Simulation summary

HSE06 ΔSCF on r2SCAN+rVV10 geometries gives a C atom (in C2H6N; bonded to 3 H and N; one of 2 alike) of reacted Ti(NMe2)4 (split into C6H18N3Ti (on O and Zn) and C2H6N (on Ga)) on bare a-InGaZnO₄ surface (adsorption density 0.86 nm⁻²) (remark: its lab check passed, but had no case like this; one small patch, and a learned potential made the glass; other products may be lower) an EB(C 1s) (adsorbate-free surface E_vac = 0, calibrated to one experimental line) of 291.14 eV.
HSE06 on r2SCAN geometries predicts that a Zn atom (bonded to 5 O at 1.96 to 2.19 Å) in amorphous indium gallium zinc oxide with an atomic ratio of In:Ga:Zn = 1:3:6 (no defects, quench #4) (remark: such values missed their lab check; a learned potential made the glass) has a ⁶⁷Zn NMR quadrupolar coupling parameter C_Q of 22.0 MHz.
ωB97M-V//ωB97X-D3(BJ) gives the gas-phase dissociation CoMe(CO)4⁺ → CoMe(CO)3⁺ + CO (remark: not checked against measurements; far from the other functionals; the double hybrid and the other functionals disagree) an energy of dissociation at 0 K of 0.77 eV.
r2SCAN on HSE06 geometries predicts that Fe on Ti's site in anatase TiO2 (space group I41/amd) (charge -2, spin 2, about D2d symmetry, nucleus: Ti with 6 O at 1.87 to 2.02 Å, 3.02 Å from the atom with the most spin, mean of 4 alike) has a local spin population from Voronoi analysis of -0.009 electrons.